Calculated properties

- Y3IrZn2 [P4/mmm]: MACE-MPA-0 (machine-learned potential) volume per atom 21.9 A^3/atom
- Nb2Ru [P-3m1]: HSE06 volume per atom 16.1 A^3/atom